{"formula": "bare AlN (10-10) substrate", "case": "surface Al atom (bonded to H and 3 N; 0.1 Å below the adsorbate-free surface's top heavy atom) beside intact adsorbed SiH2I2, coverage 1.08 per nm²", "xc": "r2SCAN+rVV10", "remark": "at best metastable, as a reacted form is lower", "r(Al-H) [Å]": 1.69, "shortest Al–N bond length [Å]": 1.82, "longest Al–N bond length [Å]": 1.96}